| Formula | Case | Functional | Remark | Gallium-71 quadrupolar coupling C_Q [MHz] |
|---|---|---|---|---|
| low-density amorphous structure of InGaZnO₄ at 5.53 grams per cubic centimetre | Ga atom (bonded to 4 O; 2.93 Å from the defect) at interstitial H (charge -1; as a hydroxyl; nearest metals Zn at 2.6 Å, In at 2.8 Å, Ga at 2.9 Å, Ga at 2.9 Å and In at 3.1 Å) | LAK on r2SCAN geometries | such values missed their lab check; a learned potential made the glass; it may ionize in a larger cell; metals trap two of the electrons, and in HSE06 such forms are almost never as stable as charge +1 | -24.9 |